Formula	Symmetry	System	Method	Remark	Result
Sr3NiO4	R-3c, #167	-	r2SCAN meta-GGA	-	magnetization M 0.25 μB per atom
BaAl2Se4	Ama2, #40	-	revPBE0	-	theoretical bandgap energy 4.31 eV
Rh2CuAl5	Pm, #6	-	DFT (PBEsol)	-	density of states N(E) averaged over approximately E_F ± 0.2 eV 0.272 states/eV per atom; modulus of rigidity (Hill average) 74.90 GPa; Young's modulus E in the Hill approximation 191.6 GPa; VRH Poisson's ratio 0.279; polycrystalline longitudinal sound velocity 6.371 km/s; transverse elastic wave velocity in the polycrystal 3.529 km/s
CsRb2InCl4	P2/m, #10	-	PET-OMat-S (machine-learned potential)	-	enthalpy of formation -1.81 eV atom⁻¹
La4CS2	Cmmm, #65	-	HSE06 hybrid DFT	-	density of states N(E) averaged over approximately E_F ± 0.2 eV 0.542 states/eV per atom
Ge2Si5C	Cmm2, #35	-	GFN1-xTB (tight binding)	-	mean atomic volume 19.8 Å3/atom
TiNiSi	P6_3mc, #186	-	DFT (PBEsol)	without LO-TO splitting	highest-frequency Γ mode without LO–TO splitting 390 cm⁻¹
NH4At	Imm2, #44	(001)-plane biaxial strain: -2%	r2SCAN meta-GGA	-	a-axis lattice constant 5.282 Å; cell length b 7.278 Å; crystallographic density D_x 3.739 g/cc; avg. NN distance r_NN 1.298 Å; shortest center-to-vertex distance in the At coordination polyhedron 2.654 Å; d_max from At to its first coordination shell 2.835 Å
LaPd2Al3	P6/mmm, #191	-	rMS-RPBEl	-	enthalpy of formation -0.88 eV atom⁻¹
Cs3RbPd2Te3Se	P1, #1	-	r2SCAN meta-GGA	-	hole conductivity effective mass (directional harmonic mean) 1.157 m0; ω_max(Γ) of the simulation cell 198.5 cm⁻¹; ΔE_mix vs. C2 Cs3RbPd2Te4 and C2 Cs3RbPd2Se4 8.163 meV atom⁻¹
PbCd3SSe3	Pmm2, #25	-	DD-PBE0	-	theoretical bandgap energy 1.68 eV
BaMoF6	R-3m	-	MACE-MPA-0 (machine-learned potential)	doubtful: the cell is unstable against strain in DFT	modulus of rigidity (Hill average) 16.73 GPa; Young's modulus E in the Hill approximation 44.36 GPa; elastic modulus C11 68.67 GPa; elastic modulus C12 37.44 GPa; elastic modulus C13 22.23 GPa; elastic modulus C33 80.83 GPa